Simulation summary

1. gas-phase ion-pair formation e⁻ + AcOMe → CH3OC(O)CH2⁺ (rearranged) + H⁻ + e⁻, parent molecule: methyl acetate: B2GP-PLYP-D3(BJ)//ωB97X-D3(BJ) (remark: not checked against measurements) thermodynamic threshold (T = 0 K) 12.06 eV
2. IrF on Ir(111): rev-vdW-DF2 (remark: this method missed its lab check) ΔEf (vs. Ir(s), HF(g), H2(g)) 0.70 eV
3. surface-fluorinated monoclinic HfO2(-111) (F coverage: 18.3 atoms/nm²), ligand transfer F* + HCOOH → HCOO* + HF, which hands HCOO to a top Hf atom (originally bonded to 5 F and 3 O), 1.31 nm² cell: r²SCAN+rVV10 (remark: not checked against measurements; the product has a lower form; the starting site has a lower form; the surface is metastable, as it has a lower form) energy change of reaction, separated reactants to products after desorption 0.52 eV, desorption energy of the gaseous reaction product 0.50 eV
4. gas-phase reaction Al(N(CH3)2)2Cl → AlH(N(CH3)2)Cl + CH3NCH2: CCSD(T)//PBE0-D3(BJ) (remark: not checked against measurements) enthalpy of reaction at 298 K 163.9 kJ/mol
5. Pca2_1 Hf0.5Zr0.5O2 (100) slab in vacuum (6 cation layers), polar axis c, Hf and Zr in alternate planes, with 1 HCl taken up on each face per 26 Å² cell: r²SCAN+rVV10 (remark: not checked against measurements; sensitive to the arrangement of H; the k-mesh can miss a band edge) ionisation potential at the positive polar surface 7.55 eV, IP (P⁻ surface) 7.77 eV, electron affinity χ of the positively poled surface 3.78 eV, E_vac − E_CBM at the negative polar face 4.00 eV, calculated energy gap (counting any surface states) 3.77 eV
6. bare W(110) surface, reaction Mo(cht)(CO)3 → C10H7MoO3* + H* (by C-H scission; Mo(cht)(CO)3 = tricarbonyl(cycloheptatriene)molybdenum) at a full inhibitor layer of aniline (bound by aniline → C6H6N* + ½ H2; 2.0 per nm²), 1.48 nm² cell, gas at 10 Pa: transition-state theory on rev-vdW-DF2//r²SCAN+rVV10 (remark: not checked against measurements; assumes that the H is carried off; with estimated vibrations) log10 of the net rate per site in s⁻¹ at 150 °C, ignoring competing reactions 4.2, log10 of the net rate per site in s⁻¹ at 250 °C, ignoring competing reactions 4.1, log10 of the net rate per site in s⁻¹ at 350 °C, ignoring competing reactions 3.3
7. a-InGaZnO4 at a low density of 5.24 g/cm³, O atom (bonded to 1 In, 1 Ga and 1 Zn; 3.37 Å from the defect) at an O vacancy (charge +2; the missing O was bonded to 1 In, 1 Ga and 1 Zn; nearest metals Ga at 2.1 Å, In at 2.4 Å, Zn at 2.4 Å, Zn at 2.8 Å and In at 3.2 Å): LAK on r²SCAN geometries (remark: such values missed their lab check; a learned potential made the glass) ¹⁷O quadrupolar coupling constant C_Q 4.62 MHz
8. CH3C(CH2)(O)C(CH2)CH2 + O → CH3C(CH2)(O)C(CH)CH2 + OH reaction with all species adsorbed on Ru(10-11): optB88-vdW//rev-vdW-DF2 (remark: the same calculation in rev-vdW-DF2 missed its lab check) Ea relative to separately adsorbed reactants 1.66 eV
9. Be-Ti co-doped wurtzite AlN with 25% Be and 25% Ti on the cation sites, stress-free, one quasi-random Al24Be12Ti12N48 cell, single domain: HSE06 (remark: not checked against measurements; linear only in small strains) piezoelectric tensor component e33 2.43 C/m², piezoelectric tensor component e31 -0.24 C/m², piezoelectric tensor component e15 0.05 C/m², e31,f -1.78 C/m²
10. K adatom on free-standing O-doped 1H-WSe2 monolayer (one upper-face Se replaced by O), where it lands from above, in a periodic sheet of 81 atoms: r²SCAN+rVV10 (remark: the spin state depends on the k-mesh) HOMO level, with the atom-side vacuum level as zero -3.14 eV, bottom empty electronic level, measured from the vacuum level on the side where the atom sits -3.07 eV
11. CH2CCC adsorbed on the Co/Si-terminated CoSi(100) surface: r²SCAN+rVV10//rev-vdW-DF2 (remark: the same calculation in rev-vdW-DF2 missed its lab check; the slab's lower magnetic state isn't used) formation energy referenced to gas-phase CH4 and H2 6.17 eV
12. 4H-silicon carbide (#186), Hf atom occupying a Si lattice site, on the 2a site with 4 C neighbours at a mean 1.88 Å: HSE06 d_min(Hf–C), q = 0 2.09 Å, off-center distance of the Hf dopant, charge state 0 0.06 Å
13. copper (Cu) (#225), freestanding 0.88-nm-thick (110)-oriented thin film, 7 atomic layers, 300 K, current along [001]: RPBE on rescaled r²SCAN geometries (remark: not checked against measurements) ballistic conductance per unit width at E − EF = -0.2 eV 10.6 G₀/nm, ballistic conductance per unit width at E − EF = -0.1 eV 10.6 G₀/nm, ballistic conductance per unit width at E − EF = +0.1 eV 10.9 G₀/nm, ballistic conductance per unit width at E − EF = +0.2 eV 11.0 G₀/nm
14. a-MgAl2O4, reaction Al-O + H2O → Al-OH + H-O of one molecule with one Al-O bond, at one 1.84 Å bond picked for a low transition state, with the attacked Al bonded to 5 O, and the leaving O to 2 Al and 1 Mg at angles of 94° and 141° to the bond: r²SCAN on r²SCAN+rVV10 geometries (remark: not checked against measurements; a learned potential made the glass; other bonds change too; the search is unsure in glasses with a metal) insertion energy of the intact molecule from the gas phase to a site beside the bond in the empty glass -0.44 eV
15. gaseous RuF2(NH2)⁻, triplet, anion of: amidodifluororuthenium: PBE0-D3(BJ)//ωB97X-D3(BJ) electronic energy difference E(quintet) − E(triplet) 0.26 eV
16. bare Si(100), with buckled dimers (p(2×2)), etch step NF3(g) → F (on 1 Si) + NF2 (on 1 Si) (NF3 breaking its N-F bond), 1.18 nm² cell: HSE06-D3(BJ)//r²SCAN+rVV10 (remark: not checked against measurements) energy of adsorption before the reaction step (negative if bound) -0.19 eV, reaction energy from the separated reactants to the product -4.54 eV
17. heavily doped InGaZnO4 (R3m) in which 3.1×10²¹ tungsten atoms per cm³ replace 25% of the zinc atoms, crystal with Ga and Zn in separate layers, periodic array of neutral dopants, at the undoped r2SCAN lattice, site symmetry m, no spin-orbit coupling: HSE06 on r²SCAN geometries (remark: this method missed its lab check; another form is close in energy, and other methods may prefer it) rigid-band blue shift of the absorption edge of the undoped host at the same electron density 2.012 eV, rigid-band electron optical effective mass of the undoped host at equal carrier density 0.637 m_e, rigid-band unscreened plasma energy of the pristine host at equal electron density 2.58 eV
18. gaseous SeO2Cl2, name: dichlorodioxoselenium: B2GP-PLYP-D3(BJ)//ωB97X-D3(BJ) electron affinity E(optimized neutral) − E(optimized anion) 3.63 eV
19. beta-silicon nitride (#176), C-B pair (C_Si–B_Si), charge 0, spin 1/2, about C1 symmetry, nucleus: N with 3 Si at 1.74 to 1.75 Å, 2.76 Å from the atom with the most spin: HSE06 nitrogen-14 hyperfine interaction tensor eigenvalue closest to zero 2.61 MHz, ¹⁴N A-tensor eigenvalue of intermediate magnitude 2.62 MHz, principal ¹⁴N hyperfine coupling constant of largest magnitude 14.4 MHz, core polarisation term of the ¹⁴N isotropic HFCC -3.72 MHz
20. wurtzite GaN (P63mc), vacancy of N, charge 0, spin 1/2, about Cs symmetry: PBEsol on HSE06 geometries sum of Ga atomic spin populations 0.62 electrons, sum of N atomic spin populations 0.38 electrons
21. the reaction HCOOH* → HCOO* + H* on Mo(110) precovered with 10.7 O per nm², 1.12 nm² cell: RPBE//rev-vdW-DF2 (remark: not checked against measurements; the layer rearranges into a lower form than its reference; the layer has a lower arrangement that the search missed) surface reaction energy ΔE, each adsorbate in its own cell -0.99 eV
22. sinoite (disilicon dinitride oxide), migration of the Ge interstitial, path: the lowest for long-range travel along one line, charge +2: HSE06 (remark: not checked against measurements) migration energy barrier 0.69 eV, activation volume for migration (positive when the barrier increases with pressure) 3.2 Å^3, ∂Em/∂ε_biax in the (001) plane, tensile strain positive -35 meV/%, dE_m/dε (uniaxial stress ∥ [100], tensile ε > 0) 34 meV/%
23. V_O defect in amorphous Ga-Zn oxide, Ga/Zn = 5/1, Fermi level at the conduction band minimum, against ½O2: r2SCAN (remark: a learned potential made the glass; not checked against measurements) site-to-site variation (standard deviation) of ΔHf for the defect with charge +2 0.47 eV, site-to-site variation (standard deviation) of ΔHf for the defect with charge 0 0.38 eV
24. a-In–Ga–Zn–O with cation ratio In:Ga:Zn = 2:3:1, Ga atom (neighbours O at 1.95, 1.97, 1.97, 1.98, 2.02 and 2.07 Å; nearest metal Ga at 2.84 Å; 3.64 Å from the defect) at an O vacancy (charge +2; the missing O was bonded to 1 In and 2 Ga; nearest metals In at 2.1 Å, Ga at 2.3 Å, Ga at 2.5 Å, Ga at 2.6 Å and Ga at 3.5 Å): r²SCAN ΔSCF (remark: not checked against measurements; a learned potential made the glass; without the cell's charged background, about 0.2 eV higher per unit of positive charge) Ga 2p BE shift vs. mean Ga BE of the defect-free film -0.41 eV